We ran HSEsol on Sc3InS6 (Cmc2_1, #36) and found that its theoretical energy gap is 2.56 eV.
When ordered EuZnGe0.5Sn0.5 (P-6m2, #187) is calculated with HSE12s (remark: doubtful: it relaxed to a cell whose proportions differ from the given one's by over 8%), the theoretical energy gap is 0.00 eV.
When V8CrMo (C2/m, #12) is calculated with vdW-DF-cx, the theoretical energy gap is 0.00 eV.
When C14H10N4O4 (P-1, #2) (at 0.5 GPa) is calculated with DFT (LDA), the theoretical energy gap is 2.31 eV.
We ran hybrid DFT (HSE06) on LaAl2Si2 (P-3m1, #164) and found that its theoretical energy gap is 0.00 eV.
We ran DFT-PBEsol on SrCo3 (R-3m, #166) and found that its theoretical energy gap is 0.00 eV.
We ran rMGGAC on SiPd2 (I4/mmm, #139) and found that its theoretical energy gap is 0.00 eV. Experimentally, SiPd2 (P-62m) has a band gap of 0 eV (a metal, no gap).
We ran hybrid DFT (HSE06) on ordered Zr0.5Hf0.5S1.75Se0.25 (Cm, #8) and found that its theoretical energy gap is 1.15 eV.
We ran DFT (r2SCAN) on ordered LuW0.5Mo0.5 (P4mm, #99) (-3% biaxial strain in the (100) plane, other dimensions held) and found that its theoretical energy gap is 0.00 eV.
When Ti5MoRh4 (P4/mmm, #123) is calculated with hybrid DFT (HSE06), the theoretical energy gap is 0.00 eV.
We ran DFT (r2SCAN) on Ir3CuAl3 (R3m) and found that its theoretical energy gap is 0.00 eV.
We ran MS0 on LiNi5 (Cmmm, #65) and found that its theoretical energy gap is 0.00 eV.
When ordered LiAl0.25Ga0.75O2 (P1, #1) is calculated with GW (G₀W₀@HSE06), the theoretical energy gap is 6.77 eV.
When IrPt4Al5 (P4/mmm, #123) is calculated with hybrid DFT (HSE06), the theoretical energy gap is 0.00 eV.
When CdHfF6 (R-3, #148) (at 6 GPa) is calculated with evGW0@r2SCAN, the theoretical energy gap is 9.66 eV.
We ran rVV10 on PtTaNbTe6 (Cm, #8) (+1.5% biaxial strain in the (001) plane) and found that its theoretical energy gap is 0.00 eV.